wurtzite GaN (space group P63mc), B on Ga's site next to F on N's site, charge +1, spin 1/2, about C1 symmetry, nucleus: B with 3 N at 1.53 Å, part of the defect, 3.71 Å from the atom with the most spin
functional: r2SCAN on HSE06 geometries
remark: this charge is never the stable one
quadrupole coupling eQVzz/h of ¹¹B: 3.66 MHz
net spin on the atom (in its Voronoi cell): 0.004 electrons

GaP (gallium phosphide), oxygen-nitrogen pair (O_P–N_P), charge 0, spin 1/2, about Cs symmetry, nucleus: Ga with 4 P at 2.36 Å, 3.89 Å from the atom with the most spin, mean of 2 alike
functional: DFT-HSE06
remark: the isotropic part lacks core polarization
principal ⁶⁹Ga hyperfine value (smallest in size): 72.8 MHz
principal ⁶⁹Ga hyperfine value (middle in size): 74.5 MHz
principal ⁶⁹Ga hyperfine value (largest in size): 87.4 MHz

a Si dangling bond (backed by three Si) with added O near the interface of nitrided SiO2 on Si(001), 1.4 Å into the Si from interface 1
functional: HISS
remark: one site in one model; the site was built around H, so may be tight; a lower structure may be missing; the passivant also bonds to other atoms; the defect moves or rebonds away from this site; not checked against measurements
binding energy (positive if bound) relative to a free O atom (charge +1 before and after): 6.22 eV
binding energy (positive if bound) relative to a free O atom (charge 0 before and after): 5.79 eV
binding energy (positive if bound) relative to a free O atom (Fermi level at the VBM of Si): 6.22 eV
binding energy (positive if bound) relative to a free O atom (Fermi level at mid-gap of Si): 5.79 eV

[Pb(H2PO4)2(H2O)3] dissolved in water, roughly square pyramidal, singlet, ligand bound by 2 phosphoryl O, protonated at phosphoryl O ×4; ligand, in any protonation state: phosphate
functional: ωB97M-V/SMD//B3LYP-D4 with no outer waters
intrinsic atomic orbital charge on Pb: 1.32 e
mean intrinsic atomic orbital charge per H2PO4 ligand: -0.75 e
mean intrinsic atomic orbital charge per water ligand: 0.06 e
intrinsic atomic orbital charge on the most positive H: 0.438 e